{"compound": "Si dangling bond (backed by two Ge and one Si) with Al in place of the Si near the interface of HfO2/SiO2 on Si0.75Ge0.25(001) strained to Si", "system": "interface 4: lower (001) face of Si0.75Ge0.25 abutting SiO2, 0.6 Å into Si0.75Ge0.25", "method": "HSE06", "remark": "one site in one model; one charge is only metastable; the defect moves or rebonds away from this site; this method missed its lab check", "transition level above valence band of Si0.75Ge0.25 (-1/-2) [eV]": -0.44}
{"compound": "vacant Si site near the interface between a SiO2 overlayer and Si0.75Ge0.25(001) constrained to the in-plane lattice of Si", "system": "in the Si0.75Ge0.25, 4.8 Å away from interface 2, site bonded to 1 germanium and 3 silicon atoms", "method": "r2SCAN", "remark": "one site in one model; one charge is only metastable; a nearby site is lower; a lower state of another sort isn't counted; includes a wider rearrangement of the stack; the same calculation in HSE06 missed its lab check", "transition level above valence band of Si0.75Ge0.25 (-1/-2) [eV]": 0.69}
{"compound": "a Si vacancy near the interface of pseudomorphic Si0.75Ge0.25 on Si(001)", "system": "2.1 Å into the Si0.75Ge0.25 from interface 1, at a site bonded to 4 Si", "method": "HISS", "remark": "one site in one model; a nearby site is lower; a lower state of another sort isn't counted; the same calculation in HSE06 missed its lab check", "transition level above valence band of Si0.75Ge0.25 (+1/0) [eV]": 0.04, "transition level above valence band of Si0.75Ge0.25 (0/-1) [eV]": 0.69}